First-principles data

Ta2AsP in P-6m2; AM05; electronic density of states near the Fermi level (within about 0.2 eV) 0.157 states/eV per atom; avg. Fermi velocity v_F 3.299 10⁵ m/s
ScTaFeCo(110) surface in P4mm, 4.3 Å film; DFT-PBE; electronic density of states near the Fermi level (within about 0.2 eV) 1.103 states/eV per atom; largest single-site spin moment (m_max) 1.194 Bohr magnetons